Relaxed structures from a DFT study of a free-standing (101) film of 6 cation layers cut from tetragonal (P42/nmc) ZrO2; indexed on a 3.6 × 3.6 × 5.2 Å cell, bare, doped with 1 Al for Zr and 1 F for O per 45 Å² cell

They can include metastable forms, forms that only their symmetry keeps from distorting, and reference structures, such as a clean host or a free molecule. Many lattices were held, and may come from another functional. Learned potentials proposed many of the starting structures, and made any amorphous part.

A film (1 Al, 1 F, 47 O and 23 Zr atoms), relaxed in r2SCAN+rVV10:
72
Lattice="7.1895 0 0 3.5947 6.3247 0 0 0 30.8" pbc="T T F"
O 3.558 0.225 7.013
O 7.171 0.229 7.021
O 5.411 3.721 7.226
O 9.009 3.728 7.224
Zr 3.606 4.673 7.84
Zr 7.203 4.675 7.84
Zr 1.854 1.407 7.957
Zr 5.452 1.424 7.96
O 3.628 2.295 8.528
O 7.225 2.304 8.524
O 5.393 5.86 8.78
O 8.981 5.867 8.772
O 3.598 4.454 9.924
O 7.2 4.455 9.93
O 1.826 1.671 10.184
O 5.426 1.673 10.182
Zr 3.625 2.567 10.78
Zr 7.222 2.569 10.777
Zr 5.416 5.693 10.838
Zr 9.009 5.694 10.829
O 3.619 0.248 11.408
O 7.211 0.24 11.416
O 5.402 3.8 11.682
O 9.005 3.8 11.679
O 3.612 2.37 12.875
O 7.21 2.37 12.866
O 5.416 5.947 13.172
O 9.006 5.942 13.169
Zr 7.208 0.496 13.747
Zr 3.619 0.494 13.758
Zr 5.41 3.642 13.767
Zr 9.008 3.645 13.759
O 3.613 4.503 14.353
O 7.209 4.488 14.353
O 1.812 1.765 14.644
O 5.419 1.767 14.644
O 3.637 0.305 15.821
O 7.198 0.315 15.828
O 5.401 3.912 16.122
O 9.013 3.913 16.126
Zr 1.794 1.621 16.705
Zr 5.419 1.593 16.72
Zr 3.612 4.769 16.714
Zr 7.207 4.753 16.716
O 3.607 2.438 17.299
O 7.202 2.472 17.277
O 5.416 6.061 17.579
O 9.02 6.053 17.637
O 3.67 4.569 18.799
O 7.201 4.601 18.785
O 1.79 1.887 19.083
O 5.416 1.894 19.11
Zr 3.6 2.71 19.62
Zr 5.425 5.868 19.617
Zr 8.914 5.908 19.715
Zr 7.216 2.718 19.814
O 7.2 0.359 20.203
O 3.553 0.457 20.262
O 5.581 4.042 20.625
O 8.884 4.059 20.633
O 3.644 2.675 21.651
O 7.34 2.309 21.892
O 5.401 0.285 21.964
O 5.341 6.289 21.997
Al 7.171 0.443 22.081
Zr 3.523 0.82 22.579
Zr 5.351 4.08 22.621
Zr 8.995 3.696 22.7
O 3.512 4.983 22.993
O 7.208 4.824 23.185
O 2.322 2.09 23.693
F 5.122 2.434 23.787

A film (1 Al, 1 F, 47 O and 23 Zr atoms), relaxed in r2SCAN+rVV10:
72
Lattice="7.1895 0 0 3.5947 6.3247 0 0 0 30.8" pbc="T T F"
O 3.626 0.199 7.02
O 7.22 0.199 7.017
O 5.39 3.695 7.221
O 8.983 3.695 7.22
Zr 3.598 4.644 7.838
Zr 7.193 4.642 7.838
Zr 1.767 1.384 7.956
Zr 5.361 1.383 7.957
O 3.581 2.273 8.521
O 7.177 2.269 8.525
O 5.403 5.832 8.773
O 9.001 5.831 8.775
O 3.602 4.424 9.927
O 7.197 4.424 9.924
O 1.789 1.64 10.179
O 5.38 1.641 10.179
Zr 3.584 2.538 10.773
Zr 7.179 2.536 10.777
Zr 5.386 5.662 10.83
Zr 8.982 5.66 10.834
O 3.589 0.209 11.413
O 7.184 0.216 11.406
O 5.397 3.767 11.676
O 8.986 3.767 11.679
O 3.597 2.337 12.863
O 7.188 2.337 12.873
O 5.385 5.91 13.166
O 8.984 5.914 13.169
Zr 3.587 0.463 13.743
Zr 7.187 0.46 13.756
Zr 5.389 3.611 13.756
Zr 8.98 3.608 13.765
O 3.591 4.456 14.35
O 7.183 4.469 14.35
O 1.803 1.733 14.642
O 5.386 1.731 14.641
O 3.582 0.281 15.825
O 7.209 0.271 15.818
O 5.395 3.879 16.124
O 8.973 3.88 16.12
Zr 1.802 1.559 16.718
Zr 5.366 1.588 16.702
Zr 3.589 4.72 16.714
Zr 7.185 4.736 16.712
O 3.584 2.439 17.274
O 7.179 2.405 17.297
O 5.402 6.02 17.635
O 8.989 6.028 17.577
O 7.243 4.535 18.796
O 3.583 4.568 18.783
O 1.798 1.861 19.108
O 5.361 1.854 19.081
Zr 7.17 2.676 19.619
Zr 8.996 5.835 19.615
Zr 5.295 5.876 19.712
Zr 3.598 2.684 19.812
O 3.582 0.325 20.2
O 7.124 0.425 20.26
O 5.266 4.027 20.63
O 9.153 4.009 20.624
O 7.215 2.643 21.65
O 3.725 2.276 21.889
O 1.783 0.254 21.961
O 8.913 6.257 21.995
Al 3.553 0.41 22.077
Zr 7.095 0.788 22.579
Zr 8.922 4.049 22.619
Zr 5.377 3.663 22.698
O 7.083 4.951 22.99
O 3.59 4.793 23.183
O 5.895 2.058 23.692
F 1.505 2.402 23.783

A film (1 Al, 1 F, 47 O and 23 Zr atoms), relaxed in r2SCAN+rVV10:
72
Lattice="7.1895 0 0 3.5947 6.3247 0 0 0 30.7" pbc="T T F"
O 3.573 0.247 6.992
O 7.203 0.252 7.002
O 5.408 3.733 7.205
O 9.008 3.758 7.191
Zr 3.607 4.692 7.814
Zr 7.208 4.694 7.817
Zr 1.833 1.409 7.931
Zr 5.432 1.454 7.942
O 3.612 2.317 8.507
O 7.222 2.329 8.498
O 8.989 5.886 8.743
O 5.404 5.874 8.76
O 3.609 4.477 9.9
O 7.198 4.476 9.91
O 5.419 1.697 10.147
O 1.816 1.674 10.166
Zr 3.612 2.587 10.749
Zr 7.219 2.587 10.753
Zr 5.41 5.71 10.826
Zr 9.005 5.705 10.797
O 3.627 0.27 11.387
O 7.194 0.257 11.399
O 9.008 3.818 11.641
O 5.399 3.802 11.658
O 7.247 2.39 12.842
O 3.572 2.392 12.854
O 5.415 5.977 13.121
O 8.997 5.919 13.153
Zr 3.624 0.509 13.713
Zr 7.191 0.504 13.727
Zr 5.403 3.638 13.738
Zr 9.007 3.655 13.739
O 3.638 4.528 14.32
O 7.176 4.505 14.343
O 1.802 1.735 14.626
O 5.423 1.778 14.573
O 3.746 0.323 15.79
O 7.082 0.322 15.825
O 9.01 3.948 16.022
O 5.395 3.827 16.122
Zr 7.199 4.759 16.641
Zr 1.789 1.608 16.66
Zr 5.397 1.559 16.72
Zr 3.618 4.751 16.691
O 3.514 2.439 17.296
O 7.269 2.487 17.283
O 5.434 6.061 17.43
O 8.982 5.953 17.714
O 3.921 4.514 18.716
O 7.037 4.597 18.749
O 5.397 2.002 18.854
O 1.767 1.7 19.185
Zr 5.439 5.756 19.533
Al 8.8 5.833 19.488
Zr 3.622 2.669 19.617
Zr 7.165 2.722 19.602
F 6.787 0.305 19.964
O 3.793 0.374 20.198
O 9.045 4.229 20.302
O 5.463 3.794 20.616
O 5.2 6.22 21.539
O 7.577 2.452 21.642
O 3.408 2.565 21.759
O 9 6.142 22.221
Zr 9.023 4.11 22.336
Zr 3.362 0.526 22.41
Zr 5.325 3.719 22.645
Zr 7.284 0.768 22.837
O 7.069 4.758 23.027
O 3.655 4.748 23.267
O 5.737 2.022 23.539
O 1.877 1.134 23.708

A film (1 Al, 1 F, 47 O and 23 Zr atoms), relaxed in r2SCAN+rVV10:
72
Lattice="7.1895 0 0 3.5947 6.3247 0 0 0 30.7" pbc="T T F"
O 3.627 0.24 6.998
O 7.195 0.246 7.009
O 5.361 3.746 7.204
O 8.96 3.731 7.213
Zr 3.577 4.687 7.824
Zr 7.167 4.69 7.825
Zr 1.726 1.444 7.949
Zr 5.325 1.415 7.942
O 3.555 2.309 8.516
O 7.141 2.321 8.51
O 5.39 5.88 8.755
O 8.975 5.872 8.767
O 3.581 4.469 9.909
O 7.174 4.47 9.917
O 1.753 1.69 10.163
O 5.355 1.677 10.173
Zr 3.558 2.582 10.764
Zr 7.144 2.584 10.764
Zr 5.36 5.701 10.81
Zr 8.953 5.705 10.827
O 3.554 0.263 11.396
O 7.164 0.251 11.406
O 5.364 3.814 11.66
O 8.97 3.805 11.667
O 3.594 2.383 12.862
O 7.138 2.383 12.852
O 8.951 5.968 13.141
O 5.365 5.937 13.154
Zr 3.554 0.503 13.728
Zr 7.167 0.502 13.723
Zr 5.358 3.654 13.755
Zr 8.958 3.65 13.751
O 3.55 4.524 14.325
O 7.173 4.507 14.337
O 5.373 1.742 14.636
O 1.761 1.78 14.598
O 3.457 0.317 15.808
O 7.271 0.32 15.82
O 5.352 3.943 16.071
O 8.965 3.875 16.111
Zr 1.757 1.546 16.691
Zr 5.378 1.622 16.679
Zr 3.548 4.772 16.711
Zr 7.168 4.766 16.693
O 3.603 2.438 17.29
O 7.124 2.475 17.277
O 8.968 6.119 17.511
O 5.376 5.965 17.727
O 3.253 4.536 18.733
O 7.473 4.563 18.716
O 1.733 1.847 18.946
O 5.39 1.804 19.167
Zr 3.514 2.686 19.527
Al 5.44 6.128 19.513
Zr 7.197 2.745 19.621
Zr 8.943 5.81 19.644
F 5.439 4.37 20.089
O 3.398 0.429 20.206
O 0.275 0.257 20.306
O 8.866 3.858 20.634
O 3.885 2.727 21.534
O 6.745 2.473 21.626
O 8.973 6.155 21.855
O 5.622 5.805 22.281
Zr 7.431 0.431 22.363
Zr 3.643 0.882 22.431
Zr 8.996 3.865 22.659
Zr 5.465 3.645 22.823
O 1.777 1.84 23.035
O 3.536 4.793 23.28
O 7.302 4.293 23.553
O 4.904 1.921 23.702

A film (1 Al, 1 F, 47 O and 23 Zr atoms), relaxed in r2SCAN+rVV10:
72
Lattice="7.1895 0 0 3.5947 6.3247 0 0 0 30.7" pbc="T T F"
O 3.612 0.256 7.009
O 7.232 0.252 7.002
O 5.391 3.743 7.211
O 8.982 3.756 7.204
Zr 3.597 4.699 7.825
Zr 7.195 4.697 7.824
Zr 1.768 1.424 7.94
Zr 5.359 1.452 7.948
O 3.577 2.331 8.508
O 7.18 2.322 8.513
O 5.4 5.881 8.765
O 9.001 5.889 8.753
O 3.6 4.48 9.915
O 7.196 4.479 9.91
O 1.789 1.686 10.17
O 5.378 1.699 10.161
Zr 3.579 2.593 10.761
Zr 7.182 2.591 10.762
Zr 5.385 5.714 10.826
Zr 8.982 5.709 10.809
O 3.596 0.262 11.403
O 7.177 0.271 11.394
O 5.397 3.813 11.664
O 8.984 3.823 11.658
O 3.568 2.392 12.85
O 7.213 2.392 12.86
O 5.383 5.976 13.138
O 8.986 5.945 13.152
Zr 3.6 0.511 13.72
Zr 7.176 0.512 13.725
Zr 5.391 3.659 13.748
Zr 8.981 3.663 13.753
O 3.605 4.516 14.334
O 7.171 4.532 14.323
O 1.803 1.751 14.633
O 5.381 1.789 14.595
O 3.702 0.329 15.817
O 7.077 0.325 15.804
O 5.397 3.883 16.109
O 8.973 3.952 16.068
Zr 1.811 1.63 16.676
Zr 5.378 1.554 16.688
Zr 3.6 4.774 16.69
Zr 7.169 4.781 16.707
O 7.225 2.446 17.287
O 3.556 2.484 17.275
O 5.399 6.126 17.507
O 8.996 5.973 17.724
O 6.873 4.543 18.73
O 3.903 4.571 18.714
O 5.354 1.856 18.943
O 1.822 1.811 19.164
Zr 7.137 2.694 19.523
Al 9.06 6.136 19.51
Zr 3.629 2.753 19.618
Zr 5.374 5.818 19.641
F 9.059 4.377 20.084
O 7.019 0.437 20.203
O 3.895 0.265 20.302
O 5.296 3.866 20.631
O 7.505 2.735 21.53
O 3.175 2.48 21.623
O 5.403 6.163 21.852
O 9.241 5.811 22.277
Zr 3.861 0.437 22.36
Zr 7.261 0.889 22.427
Zr 5.425 3.873 22.656
Zr 9.084 3.651 22.82
O 5.397 1.847 23.032
O 7.156 4.801 23.277
O 3.731 4.3 23.55
O 1.333 1.928 23.698

A film (1 Al, 1 F, 47 O and 23 Zr atoms), relaxed in r2SCAN+rVV10:
72
Lattice="7.1895 0 0 3.5947 6.3247 0 0 0 30.5" pbc="T T F"
O 3.642 0.234 6.991
O 7.225 0.234 6.988
O 5.399 3.721 7.198
O 8.992 3.734 7.188
Zr 3.607 4.677 7.811
Zr 7.204 4.676 7.812
Zr 1.772 1.412 7.918
Zr 5.367 1.419 7.933
O 3.578 2.306 8.495
O 7.194 2.304 8.497
O 5.413 5.87 8.738
O 9.01 5.859 8.75
O 3.64 4.457 9.899
O 7.18 4.457 9.898
O 5.387 1.691 10.136
O 1.794 1.656 10.154
Zr 3.579 2.566 10.741
Zr 7.196 2.565 10.741
Zr 5.391 5.702 10.801
Zr 8.987 5.698 10.809
O 3.609 0.255 11.373
O 7.177 0.257 11.371
O 8.997 3.814 11.624
O 5.405 3.774 11.661
O 3.491 2.367 12.847
O 7.311 2.365 12.849
O 5.393 5.977 13.112
O 8.989 5.923 13.154
Zr 3.602 0.498 13.738
Zr 7.182 0.497 13.746
Zr 8.988 3.578 13.73
Zr 5.397 3.678 13.706
O 3.634 4.49 14.324
O 7.157 4.494 14.326
O 5.402 1.855 14.556
O 1.807 1.687 14.777
O 3.878 0.274 15.752
O 6.909 0.263 15.759
O 8.988 3.898 15.971
O 5.398 3.909 16.228
Al 1.821 1.893 16.577
Zr 3.539 4.755 16.604
Zr 7.251 4.769 16.61
Zr 5.39 1.571 16.661
F 1.818 0.127 17.258
O 3.417 2.441 17.254
O 7.405 2.412 17.25
O 8.964 5.925 17.61
O 3.838 4.733 18.671
O 6.898 4.66 18.672
O 5.409 1.919 18.858
O 1.852 1.708 19.251
Zr 7.253 2.722 19.474
Zr 3.614 2.764 19.554
Zr 9.086 5.888 19.625
Zr 5.416 5.907 19.731
O 3.749 0.372 20.289
O 7.143 0.517 20.251
O 9.027 3.991 20.277
O 5.259 3.934 20.574
O 7.267 2.678 21.563
O 3.393 2.476 21.65
O 5.407 6.178 21.839
O 9.109 5.946 21.969
Zr 3.772 0.539 22.424
Zr 7.253 0.879 22.482
Zr 9.043 3.721 22.517
Zr 5.379 3.806 22.591
O 7.153 4.782 23.179
O 5.402 1.818 23.257
O 3.648 4.549 23.288
O 1.508 1.941 23.512

A film (1 Al, 1 F, 47 O and 23 Zr atoms), relaxed in r2SCAN+rVV10:
72
Lattice="7.1895 0 0 3.5947 6.3247 0 0 0 30.5" pbc="T T F"
O 3.61 0.3 6.991
O 7.188 0.307 7.015
O 5.371 3.818 7.18
O 8.974 3.768 7.217
Zr 3.59 4.737 7.822
Zr 7.17 4.747 7.818
Zr 5.359 1.448 7.92
Zr 1.757 1.51 7.957
O 3.598 2.366 8.518
O 7.138 2.389 8.502
O 8.969 5.922 8.744
O 5.395 5.923 8.756
O 3.547 4.525 9.904
O 7.212 4.528 9.921
O 1.765 1.768 10.126
O 5.381 1.684 10.176
Zr 7.148 2.633 10.745
Zr 3.595 2.623 10.756
Zr 5.383 5.73 10.811
Zr 8.963 5.761 10.815
O 3.542 0.337 11.374
O 7.211 0.305 11.407
O 5.36 3.856 11.614
O 8.981 3.816 11.666
O 7.029 2.431 12.849
O 3.699 2.434 12.885
O 8.958 6.048 13.061
O 5.395 5.904 13.183
Zr 3.576 0.541 13.749
Zr 7.186 0.537 13.674
Zr 8.999 3.678 13.699
Zr 5.384 3.64 13.8
O 3.494 4.593 14.332
O 7.293 4.523 14.373
O 1.748 1.817 14.485
O 5.367 1.718 14.786
O 3.299 0.309 15.765
O 7.32 0.395 15.78
O 5.372 4.117 15.897
O 9.049 3.728 16.269
Zr 1.724 1.547 16.613
Al 5.582 1.454 16.561
Zr 3.609 4.849 16.613
Zr 7.189 4.773 16.628
F 4.015 2.305 17.143
O 6.942 2.427 17.235
O 8.984 6.16 17.356
O 5.35 5.976 17.608
O 1.873 1.998 18.734
O 3.496 4.52 18.667
O 7.342 4.601 18.73
O 5.37 1.668 19.239
Zr 7.182 2.642 19.475
Zr 5.367 5.732 19.62
Zr 9 5.851 19.563
Zr 3.619 2.662 19.688
O 7.297 0.422 20.139
O 3.46 0.39 20.241
O 5.386 3.88 20.387
O 9.123 3.904 20.553
O 7.179 2.562 21.557
O 3.767 2.45 21.724
O 8.99 6.175 21.779
O 5.327 5.903 21.925
Zr 3.464 0.471 22.411
Zr 7.143 0.748 22.458
Zr 5.415 3.663 22.555
Zr 9.054 3.71 22.573
O 3.577 4.569 23.244
O 7.264 4.704 23.163
O 1.828 1.745 23.275
O 5.724 1.879 23.509

A film (1 Al, 1 F, 47 O and 23 Zr atoms), relaxed in r2SCAN+rVV10:
72
Lattice="7.1895 0 0 3.5947 6.3247 0 0 0 30.7" pbc="T T F"
O 3.653 0.183 7.017
O 7.224 0.183 7.023
O 5.426 3.693 7.212
O 9.021 3.671 7.231
Zr 3.636 4.627 7.84
Zr 7.221 4.628 7.839
Zr 5.412 1.346 7.946
Zr 1.821 1.384 7.97
O 3.634 2.253 8.526
O 7.206 2.258 8.521
O 5.435 5.82 8.776
O 9.026 5.812 8.778
O 3.639 4.403 9.925
O 7.232 4.41 9.93
O 1.825 1.649 10.168
O 5.42 1.611 10.19
Zr 3.631 2.521 10.785
Zr 7.209 2.522 10.762
Zr 5.414 5.622 10.834
Zr 9.009 5.661 10.839
O 3.598 0.202 11.405
O 7.229 0.192 11.403
O 5.433 3.748 11.696
O 9.043 3.757 11.681
O 7.266 2.305 12.845
O 3.654 2.319 12.896
O 9.011 5.975 13.118
O 5.396 5.886 13.2
Zr 3.604 0.433 13.745
Zr 7.192 0.473 13.73
Zr 8.984 3.537 13.725
Zr 5.388 3.62 13.835
O 7.264 4.429 14.303
O 3.504 4.453 14.385
O 1.852 1.687 14.698
O 5.542 1.811 14.742
O 3.944 0.192 15.742
O 7.189 0.299 15.86
O 5.398 4.266 15.953
O 8.947 3.752 16.31
Al 5.421 1.242 16.489
Zr 3.554 4.73 16.648
Zr 7.167 4.811 16.742
Zr 1.5 1.638 16.758
F 3.893 2.301 16.951
O 6.795 2.34 17.29
O 9.049 6.074 17.635
O 5.593 6.201 17.664
O 3.895 4.351 18.627
O 1.766 2.284 18.818
O 7.211 4.601 18.881
O 5.126 1.786 19.288
Zr 6.962 2.606 19.532
Zr 5.252 5.69 19.662
Zr 8.789 6.026 19.691
O 7.159 0.434 19.821
Zr 3.445 2.765 19.854
O 3.283 0.499 20.368
O 5.427 3.88 20.673
O 9.339 4.29 20.74
O 7.56 2.449 21.518
O 5.305 0.289 21.931
O 3.604 2.593 21.959
O 5.084 6.048 21.96
Zr 3.267 0.573 22.495
Zr 8.962 3.731 22.684
Zr 5.175 3.938 22.727
Zr 7.036 0.924 22.762
O 7.161 4.855 23.112
O 3.397 4.776 23.462
O 1.8 1.788 23.564
O 5.881 2.307 23.683
